Within hybrid DFT (HSE06), IrCoAg2Te4 (P2/m, monoclinic) (remark: doubtful) is found to have a theoretical band gap of 0.41 eV.
A (1 0 0) slab of SnAuAs (C2, monoclinic) (16.7 Å thick film) was studied in HISS, where its theoretical band gap equals 0.00 eV.
Within hybrid DFT (HSE06), a (1 0 0) slab of Ni6SbTe2 (I4mm, tetragonal) (3.8 Å thick film) is found to have a theoretical band gap of 0.00 eV.
Within HISS, the (11-20) surface of CsNiBr3 (P63/mmc) (11.1 Å film) is found to have a theoretical band gap of 3.68 eV.
Within DFT (PBEsol), the (100) surface of Mg5S4Se (I4/mmm) (7.4 Å film) is found to have a theoretical band gap of 1.14 eV.
The (001) surface of Pd2Al (Pnma) (3.9 Å film) was studied in HSE03, where its theoretical band gap equals 0.00 eV.
Within HSEsol+SOC, Au3BaSi (I4mm, tetragonal) is found to have a theoretical band gap of 0.00 eV.
The (11-20) surface of Ti4CP2N (P-3m1) (4.7 Å film) was studied in DFT (LDA), where its theoretical band gap equals 0.00 eV.
Co2AgAl3 (P4/mmm) was studied in PBEsol+SOC, where its theoretical band gap equals 0.00 eV.
GeGaBiS (P3m1, trigonal) was studied in HSE12s, where its theoretical band gap equals 0.29 eV.
Within hybrid DFT (HSE06), BaSr2FeO5 (Immm) is found to have a theoretical band gap of 0.00 eV.
Within DFT (r2SCAN), a (11-20) slab of PtCoFe (P-6m2, hexagonal) (10.2 Å thick film) is found to have a theoretical band gap of 0.00 eV.
Within DFT (r2SCAN), a (1 1 0) slab of Co2Fe3 (P4/mmm, tetragonal) (5.9 Å thick film) is found to have a theoretical band gap of 0.00 eV.
A (0 0 1) slab of CrW (Imma, orthorhombic) (8.5 Å thick film) was studied in HISS+SOC, where its theoretical band gap equals 0.00 eV.
A (0 0 1) slab of CdBaS2 (Pnma, orthorhombic) (20.7 Å thick film) was studied in HISS, where its theoretical band gap equals 2.85 eV.
Within hybrid DFT (HSE06), a (11-20) slab of Ga5NP3As (R3m, rhombohedral) (7.5 Å thick film) is found to have a theoretical band gap of 1.94 eV.
Within hybrid DFT (HSE06), a (0 1 0) slab of Bi3SbTe6 (P2_1/m, monoclinic) (4.3 Å thick film) is found to have a theoretical band gap of 1.68 eV.
Within DFT (r2SCAN), a (0 0 1) slab of ZnRh2 (I4/mmm, tetragonal) (16.4 Å thick film) is found to have a theoretical band gap of 0.00 eV.
Ag2La2CaSrTe6 (Pm, monoclinic) was studied in WC, where its theoretical band gap equals 0.77 eV.
Within DFT (r2SCAN), a slab cut parallel to the (001) plane of Ge3Te4 (ca. 12 Å thick, outermost tellurium exchanged for selenium) is found to have a theoretical band gap of 0.00 eV.
Within DFT (r2SCAN), a (0 1 0) slab of Al2ZnAu2 (Pmmn, orthorhombic) (4.3 Å thick film) is found to have a theoretical band gap of 0.00 eV.
AlGaIn2S6 (C2/c, monoclinic) was studied in HSE03, where its theoretical band gap equals 2.12 eV.
Within GW (G₀W₀@HSE06), α-CaAlF5 (C2/c) is found to have a theoretical band gap of 12.14 eV.
Ga5Zr3 (Cmcm, orthorhombic) was studied in hybrid DFT (HSE06), where its theoretical band gap equals 0.00 eV.